Computed values

Calculations on triclinic C$_{30}$H$_{36}$Br$_2$N$_2$S$_4$ in P-1, No. 2 with rVV10 yield a calculated band gap of 0.2 eV.
Calculations on Mn7CuN2 in P4/mmm with HSE12s yield a calculated band gap of 0.0 eV.
With HSE06, we obtain for trigonal Mg$_3$Nb$_6$O$_{11}$ in P-3m1, No. 164 a calculated band gap of 1.2 eV.
With SG4, we obtain for Ti3Fe2Pd in P4/mmm a calculated band gap of 0.0 eV.
With HSE06, we obtain for Cs2CaZn2S4 in C2/m (on the lattice of Cs2CaCd2S4) a calculated band gap of 3.4 eV.
With HSE06, we obtain for cubic PdSi$_2$ in Fm-3m, No. 225 a calculated band gap of 0.0 eV.
With r2SCAN, we obtain for MnGa2S2Se2 in P1 a calculated band gap of 1.8 eV.
With WC, we obtain for tetragonal BiCaIn$_2$ in P4/mmm, No. 123 a calculated band gap of 0.0 eV.